DFT results

Q: What does PBE0@PBE give for GeBi<sub>3</sub>SbTe<sub>7</sub> (P3m1) (remark: doubtful: the step to a band edge, which was taken from another method's bands, may not hold here)?
A: The calculated band gap is 1.0 eV.